Simulation summary

## SrAg₂Te₂ (strontium silver telluride) (space group I4/mmm), (100) surface, slab thickness = 4.2 Å
DFT-PBEsol results
surface energy σ: 0.43 J/m^2

## sodium hydrogen difluoride (space group Pnnm), (001) surface, slab thickness = 5.2 Å
SCAN results
remark: doubtful: it includes the strain energy of another functional's geometry
surface energy σ: 0.38 J/m^2

## Pd2AgCuIn (space group R3m), (11-20) surface, 4.3 Å film
DFT-PBEsol results
surface energy σ: 1.24 J/m^2

## Ga₄GeSb₂Te (space group I-42m), (100) surface, slab thickness = 12.1 Å
DFT (LDA) results
remark: doubtful: it includes the strain energy of another functional's geometry
surface energy σ: 0.89 J/m^2

## BaLaS₂F (space group P4/nmm), (100) surface, slab thickness = 4.2 Å
PET-MAD-S 1.6 (machine-learned potential) results
surface energy σ: 0.60 J/m^2

## Cu2InSn (space group Pmmn), (100) surface, 8.1 Å film
WC results
remark: doubtful: it includes the strain energy of another functional's geometry
surface energy σ: 1.02 J/m^2

## In3AlN3P (space group Cm), (010) surface, 7.1 Å film
DFT-PBEsol results
surface energy σ: 1.08 J/m^2

## Zr2Ni3Sn2 (space group R3m), (11-20) surface, 10.9 Å film
DFT (r2SCAN) results
surface energy σ: 1.70 J/m^2